{"compound": "orthorhombic Mn2Te", "space_group": "Cmcm", "method": "HSE06", "remark": "not the ground state; doubtful: it includes the strain energy of another functional's geometry", "E_f [eV atom⁻¹]": 0.2}
{"compound": "tetragonal In2Ga2La2O", "space_group": "I4/mmm", "method": "r2SCAN", "E_f [eV atom⁻¹]": -0.9}
{"compound": "hexagonal AgBaSb", "space_group": "P-6m2", "method": "PBEsol+D3(BJ)", "E_f [eV atom⁻¹]": -0.8}
{"compound": "trigonal Pb7Nb10", "space_group": "P-31m", "method": "PET-MAD-S 1.6 (machine-learned potential)", "E_f [eV atom⁻¹]": 0.2}
{"compound": "trigonal Ti2S3Te", "space_group": "P3m1", "method": "r²SCAN+D3(BJ)", "E_f [eV atom⁻¹]": -1.4}
{"compound": "rhombohedral Al3NiNb2", "space_group": "R-3m", "method": "HSE06", "E_f [eV atom⁻¹]": -0.6}
{"compound": "ZrIrCuAl", "space_group": "P-43m", "method": "PET-OMat-S (machine-learned potential)", "E_f [eV atom⁻¹]": -0.6}
{"compound": "tetragonal Mo5WTa2", "space_group": "I4/mmm", "method": "r2SCAN", "E_f [eV atom⁻¹]": -0.1}
{"compound": "trigonal TiZrHfSe6", "space_group": "P312", "method": "r²SCAN+rVV10", "E_f [eV atom⁻¹]": -1.5}
{"compound": "tetragonal AgCuNi8", "space_group": "P4/m", "method": "r2SCAN", "E_f [eV atom⁻¹]": 0.1}
{"compound": "monoclinic SnCo4Ti8Sb3", "space_group": "Cm", "method": "PET-OMat-S (machine-learned potential)", "E_f [eV atom⁻¹]": -0.4}
{"compound": "triclinic SnAg2SiTe4", "space_group": "P1", "method": "HSE06", "remark": "doubtful: it includes the strain energy of another functional's geometry", "E_f [eV atom⁻¹]": -0.1}
{"compound": "In2SeS", "space_group": "R3m", "method": "r²SCAN+D3(BJ)", "E_f [eV atom⁻¹]": -0.7}
{"compound": "orthorhombic Pt3MnO6", "space_group": "Cmmm", "method": "SOGGA", "remark": "not the ground state", "E_f [eV atom⁻¹]": -0.7}
{"compound": "tetragonal NiPtCo3Fe5", "space_group": "P4mm", "method": "PBEsol", "remark": "doubtful", "E_f [eV atom⁻¹]": 0.0}
{"compound": "hexagonal Al3Co2Nb3", "space_group": "P-62m", "method": "r2SCAN", "E_f [eV atom⁻¹]": -0.3}
{"compound": "monoclinic Ti4Si2SnPb", "space_group": "P2/m", "method": "HSE06", "E_f [eV atom⁻¹]": -0.3}
{"compound": "hexagonal In2MgP2", "space_group": "P63/mmc", "method": "MS1", "E_f [eV atom⁻¹]": -0.3}
{"compound": "trigonal Al3Ti3CN5", "space_group": "P3m1", "method": "MACE-MPA-0 (machine-learned potential)", "E_f [eV atom⁻¹]": -1.2}
{"compound": "BeTl2SnTe4", "space_group": "Fmm2", "method": "PET-OMat-S (machine-learned potential)", "E_f [eV atom⁻¹]": -0.3}
{"compound": "tetragonal SnTi5Si2", "space_group": "I4/mcm", "method": "PET-OMat-S (machine-learned potential)", "E_f [eV atom⁻¹]": -0.6}
{"compound": "rhombohedral ZnPb4S4Se", "space_group": "R3m", "method": "r2SCAN", "E_f [eV atom⁻¹]": -0.6}
{"compound": "orthorhombic BiSc5Te4", "space_group": "Immm", "method": "HSE06", "E_f [eV atom⁻¹]": -1.2}
{"compound": "orthorhombic LiK2Sb", "space_group": "Cmcm", "method": "optPBE-vdW", "E_f [eV atom⁻¹]": -0.5}